Computed values

ScInW<sub>2</sub>O<sub>8</sub> (space group P-3m1, no. 164), at p = 4 GPa by CAM-B3LYP → theoretical energy gap 6.6 eV
BaAu<sub>2</sub>O<sub>4</sub> (space group I4<sub>1</sub>/a, no. 88), +1.2% strain applied along the [001] axis by BEEF-vdW → theoretical energy gap 1.4 eV
Ga2Se3 (space group I41md), +2.4% biaxial strain in the (001) plane by GW (G0W0 from r2SCAN) → theoretical energy gap 3.2 eV [measured: unstrained Ga2Se3 (phase not stated): band gap 1.98 eV]
AlN (space group Fm-3m, no. 225), under biaxial strain of +1.2% in the (001) plane by r2SCANh → theoretical energy gap 5.9 eV [measured: unstrained AlN (phase not stated): band gap 6.2 eV (298 K, second group's measurement, ±0.1 eV, optical absorption)]